{"compound": "amorphous InGaZnO4 (cooled at 3 K/ps)", "system": "In atom (bonded to 4 O at 2.04 to 2.19 Å), defect-free, quenched sample 7", "method": "LAK on r2SCAN geometries", "remark": "such values missed their lab check, which had only other elements; a learned potential made the glass", "quadrupole coupling C_Q of ¹¹⁵In [MHz]": -309}